Computed values

transition-state theory on rev-vdW-DF2//r2SCAN+rVV10 gives the reaction B-O-H* + TiCl4 → B-O-TiCl3* + HCl (next cycle's ligand exchange; following O-H* + BCl3 → O-BCl2* + HCl and then O-BCl2* + H2O → O-BCl(OH)* + HCl and then O-BCl(OH)* + H2O → O-B(OH)2* + HCl; the grafted B is bonded to one O of the surface) on (101) face of α-cristobalite (SiO₂) bearing 4.9 single silanols (≡Si–OH) per square nanometre (simulation cell of area 1.63 nm²) (remark: r2SCAN+rVV10 missed its lab check on barriers) a log10(k/s⁻¹) from the adsorbed state at 300 °C of 7.8 and a log10(k/s⁻¹) from the adsorbed state at 400 °C of 8.6.
transition-state theory on HSE06-D3(BJ)//r2SCAN+rVV10 gives the etch step (*N)2(*NH)Si(NH2) + HF(g) + NH3(g) → (*N)2(*NH)SiF + NH3(g) + NH3(g) (HF replacing NH2, with NH3 as the proton's relay) on amorphous Si₃N₄ slab bearing 4.3 NH₂ and 4.3 NH per square nanometer of surface (initial coordination shell of the reacting Si: 4 N at 1.71, 1.71, 1.81 and 1.85 Å, scissile bond 1.71 Å, supercell area 1.16 nm²) (remark: r2SCAN+rVV10 missed its lab check on barriers; a proton is already shared or passed in the adsorbed state; its edge-sharing tetrahedra may be unusually reactive; one patch of a glass that a learned potential made; one site of one small amorphous model; the surface is metastable, as it has a lower form) a log10(k/s⁻¹) for barrier crossing from the adsorbed state at 25 °C of -8.9, a log10(k/s⁻¹) for barrier crossing from the adsorbed state at 250 °C of 0.8 and a log10(k/s⁻¹) for barrier crossing from the adsorbed state at 600 °C of 6.0.
transition-state theory on rev-vdW-DF2//r2SCAN+rVV10 gives the reaction PH2C(CH3)3(g) → PHC(CH3)3* + H* (dissociative adsorption) at neighbouring atoms of two dimers in one row (bare Ge and bare Ge) on clean Ge(001)-2x1 (surface supercell of 2.56 nm²) (remark: r2SCAN+rVV10 missed its lab check on barriers) a log10(k/s⁻¹) from the adsorbed state at 300 °C of 6.5, a log10(k/s⁻¹) from the adsorbed state at 400 °C of 7.4 and a log10(k/s⁻¹) from the adsorbed state at 500 °C of 8.2.